DFT results

A Ga-for-Mg substitution (Ga(Mg)) in hexagonal CuMgP [P63/mmc] (25% Ga) was studied in PBEsol, where its near-Fermi-level density of states (DOS, window half-width ≈ 0.4 eV) equals 0.186 states/eV per atom.
A Cd-for-Pd substitution (Cd(Pd)) (site 2 of 3) in orthorhombic In2Cu3Pd3 [Pmmm] (1 in 12) was studied in PBEsol, where its near-Fermi-level density of states (DOS, window half-width ≈ 0.4 eV) equals 0.348 states/eV per atom.
Within HSE06, a neutral Se-on-S antisite (site 4 of 5) in Cd2Zn4S5Se [Cm] (36-atom cell) is found to have a calculated width of the largest electronic gap close to E_F of 2.312 eV and a calculated energy gap between occupied and unoccupied states of 2.312 eV.
A neutral Sr interstitial (Sr(i)) in orthorhombic SnSrS3 [Cmcm] (30-atom cell) was studied in optB86b-vdW, where its calculated energy gap between occupied and unoccupied states equals 0.000 eV.
Neutral antisite Mo on the Nb sublattice (Mo(Nb)) in cubic Mo5Nb3 [Im-3m] (32-atom cell) was studied in r2SCAN, where its mean outward NN displacement Δr around the defect equals -0.022 Å and its maximum atomic displacement in the host lattice equals 0.022 Å.
Ni2CuAl2 [P3m1] was studied in r2SCAN+rVV10, where its E_f equals -0.32 eV/atom.
The (001) facet of cubic RhSbS [P213] (6.0 Å film) was studied in HSE06, where its avg. NN distance r_NN equals 2.361 Å, its film thickness measured between the outermost atomic centers equals 4.446 Å and its minimum interatomic distance equals 2.276 Å.
Within r2SCAN+rVV10, Ti2Zr2Se7Te [Pm] is found to have an E_f of -1.36 eV/atom.
Within HISS, the (100) facet of tetragonal Al2FeMn [I-4m2] (5.4 Å film) is found to have a net magnetization of 1.59 μB per atom.
Within PBEsol, a neutral Mg vacancy (V(Mg)) (site 4 of 5) in anti-B-sesquioxide-type Mg3N2 (45-atom cell) is found to have a total spin moment per cell of 1.926 Bohr magnetons and a largest single-site spin moment (m_max) of 0.246 Bohr magnetons.
Within AM05, a neutral Ir interstitial in La2TiIr4Ge3 [P-4m2] (30-atom cell, from the pure elements) (remark: doubtful: it includes the strain energy of another functional's geometry) is found to have a ΔE_f of 1.89 eV.
A Co-for-Pt substitution (Co(Pt)) in rhombohedral Ni3PtGeSi3 [R3] (1 in 4) was studied in r2SCAN, where its energy of substitution equals -0.47 eV.
Within r2SCAN+SOC, hexagonal NbHf5N6 [P-6m2] is found to have a near-Fermi-level density of states (DOS, window half-width ≈ 0.4 eV) of 0.251 states/eV per atom.
Within PBEsol, neutral antisite Ga on the Al sublattice (Ga(Al)) (site 3 of 3) in orthorhombic Al5GaAs6 [Pmm2] (24-atom cell) is found to have a calculated width of the largest electronic gap close to E_F of 1.303 eV and a calculated energy gap between occupied and unoccupied states of 1.303 eV.
Within LDA, triclinic Sn3Sb6Te7Se5 [P1] (remark: doubtful: it includes the strain energy of another functional's geometry) is found to have an E_f of -0.19 eV/atom.
As measured, undoped AgCsTeS3 (β-KAgTeS3 type) has a band gap of 2.4 eV. A P-for-S substitution (P(S)) (site 3 of 3) in monoclinic AgCsTeS3 [P21/c] (1 in 12) was studied in PBEsol+D3(BJ), where its calculated width of the largest electronic gap close to E_F equals 1.155 eV and its calculated energy gap between occupied and unoccupied states equals 0.118 eV.
Within r2SCAN, the (100) surface of In4PAs2Sb [I-42m] (6.1 Å film) (remark: doubtful) is found to have a vacuum work function of 5.04 eV.
monoclinic Sn4NiPd [P21/c] was studied in HSE06 (remark: doubtful: it includes the strain energy of another functional's geometry), where its E_f equals -0.21 eV/atom.
Within SevenNet-l3i5+D3(BJ) (machine-learned potential), the (110) surface of La2Si2O7 [C2/m] (5.7 Å film) is found to have a surface formation energy of 1.04 J/m2.
The (110) facet of monoclinic ZnCaP [C2/m] (7.4 Å film) was studied in HSEsol, where its calculated lowest direct bandgap equals 0.308 eV.
orthorhombic Hg3BeTe2S2 [Cmm2] was studied in PBEsol (remark: doubtful: the cell and its end members may not have kept one structure), where its mixing energy relative to BeHg3Te4 and BeHg3S4 in the P-43m structure equals 30.57 meV atom⁻¹.
The (001) facet of orthorhombic PdYGe2 [Cmcm] (4.3 Å film) was studied in PBEsol, where its surface formation energy equals 1.16 J/m2.
Within vdW-DF2, NiRe2O8 [P-3m1] (remark: doubtful: it includes the strain energy of another functional's geometry) is found to have an E_f of -1.78 eV/atom.
CsGaSe2 [C2/c] was studied in PBEsol, where its transverse wave speed c_T in a polycrystalline solid equals 1.236 km/s and its Debye temperature from elastic wave velocities equals 127.5 K.
Within PBEsol, neutral antisite Ge on the Pd sublattice (Ge(Pd)) in tetragonal Ni2PdWGe2 [P4mm] (24-atom cell) is found to have a near-Fermi-level density of states (DOS, window half-width ≈ 0.4 eV) of 0.607 states/eV per atom.
Within LDA, Nb5Fe [P4/mmm] is found to have a near-Fermi-level density of states (DOS, window half-width ≈ 0.4 eV) of 1.051 states/eV per atom, a spin polarization near the Fermi level of 3.72 % and a largest single-site spin moment (m_max) of 0.753 Bohr magnetons.
Within r2SCAN+D3(BJ)+SOC, orthorhombic SnZn2Au3Sc3 [Amm2] is found to have a near-Fermi-level density of states (DOS, window half-width ≈ 0.4 eV) of 0.409 states/eV per atom.
Within AM05, orthorhombic Ag3FeF7 [Cmmm] (remark: not the ground state) is found to have a near-Fermi-level density of states (DOS, window half-width ≈ 0.4 eV) of 0.545 states/eV per atom, a spin polarization near the Fermi level of 33.68 % and a largest single-site spin moment (m_max) of 3.993 Bohr magnetons.
Within PET-OMAD-S+D3(BJ) (machine-learned potential), trigonal InAl5Sb6 [P31m] is found to have a volume of 28.9 Å³ per atom.
Within r2SCAN+SOC, a neutral Ag vacancy (site 4 of 4) in Ag4CuIn [P3m1] (24-atom cell, from the pure elements) (remark: doubtful: it includes the strain energy of another functional's geometry) is found to have a ΔE_f of 0.89 eV.
Pd substituting for Pt in NaPt3O4 [Pm-3n] (1 in 12) was studied in PBEsol, where its near-Fermi-level density of states (DOS, window half-width ≈ 0.4 eV) equals 0.281 states/eV per atom.
Within PET-OMat-S (machine-learned potential), the (11-20) surface of Co3Pd3Ni [R3m] (3.9 Å film) is found to have a surface formation energy of 1.81 J/m2.